Task: estimate the an optimally tuned hybrid (PBE-based, with a spin-orbit correction) result for orthorhombic BiNbO₄.
Answer: calculated difference between the minimum direct gap and the fundamental gap with the optimally tuned hybrid functional 0.11 eV

Task: estimate the r2SCAN+rVV10 with HSE06 band edges result for the rhombohedral Ba₂PCl (0001)/rhombohedral Al₂O₃ (011̄2) heterojunction, lattice match 2.
Answer: band offset VBM(Ba₂PCl) − VBM(Al₂O₃) 3.50 eV and band offset CBM(Ba₂PCl) − CBM(Al₂O₃) -2.88 eV

Q: What does HSE06 with r2SCAN's spin-orbit shift give for monolayer WS₂ stacked on monolayer HfS₂?
A: The calculated bandgap of HfS₂ is 2.01 eV and the calculated bandgap of WS₂ is 2.04 eV.

Task: estimate the r2SCAN+rVV10 with HSE06 band edges result for the orthorhombic CaZrO₃ (010)/tetragonal MgSiAs₂ (100) heterojunction.
Answer: band offset VBM(CaZrO₃) − VBM(MgSiAs₂) -3.17 eV and band offset CBM(CaZrO₃) − CBM(MgSiAs₂) 0.705 eV

Task: estimate the r2SCAN+rVV10 with HSE06 band edges result for the orthorhombic GaO₂H (100)/cubic CdSe (110) heterojunction.
Answer: band offset VBM(GaO₂H) − VBM(CdSe) -2.54 eV and band offset CBM(GaO₂H) − CBM(CdSe) 1.59 eV

Q: What does r2SCAN give for Ca₂Cu₃Ga₆ [P6̄2m, No. 189]?
A: The bulk modulus is 74 GPa.

Task: estimate the r2SCAN result for CaGa on amorphous HfO2 (remark: a learned potential made the glass).
Answer: metal work function after separation from the dielectric 2.82 eV and unrelaxed work of adhesion 2.60 J/m²

Task: estimate the r2SCAN+rVV10 result for an orthorhombic Nb₃B₄ (001)/orthorhombic Ru₅Si₃ (010) stack.
Answer: work of separation W_sep 4.78 J/m², d_min (film–substrate) 2.28 Å and junction contact potential -0.705 eV

Task: estimate the r2SCAN+rVV10 result for a cubic Au (100)/orthorhombic ZnSb (010) stack, lattice match 2 (remark: this method failed a lab check: work of separation).
Answer: work of separation W_sep 1.58 J/m²

Task: estimate the r2SCAN result for Zn in Cu at 750 K.
Answer: Gibbs free energy of grain boundary segregation -0.141 eV, segregation energy at the most favourable site -0.183 eV and solute misfit volume 1.91 Å³

Q: What does r2SCAN+rVV10 give for R-3c Ni3C(10-14) on Fm-3m LaMg3(111)?
A: The work of separation W_sep is 3.51 J/m², the d_min (film–substrate) is 2.16 Å and the junction contact potential is 2.46 eV.

Task: estimate the r2SCAN+rVV10 result for Fm-3m KBr(110) on I41/amd CaCrO4(100).
Answer: work of separation W_sep 0.524 J/m², d_min (film–substrate) 2.48 Å and interface dipole barrier -0.913 eV

Task: estimate the r2SCAN+rVV10 with HSE06 band edges result for PdS2 on HfSe2 (remark: this method failed a lab check: barrier for holes).
Answer: band offset VBM(HfSe₂) − VBM(PdS₂) 0.341 eV

Q: What does r2SCAN give for Cd on a GaP (001) substrate?
A: The interfacial energy per unit area (γ_int) is 0.765 J/m².

Task: estimate the r2SCAN result for a HfTa/ZrO₂ stack (remark: a learned potential made the glass).
Answer: metal work function after separation from the dielectric 3.67 eV and unrelaxed work of adhesion 4.20 J/m²

Q: What does r2SCAN+rVV10 give for a cubic Al (111)/orthorhombic Cu₂SnTe₃ (101) stack?
A: The work of separation W_sep is 1.12 J/m², the d_min (film–substrate) is 2.54 Å and the junction contact potential is -0.318 eV.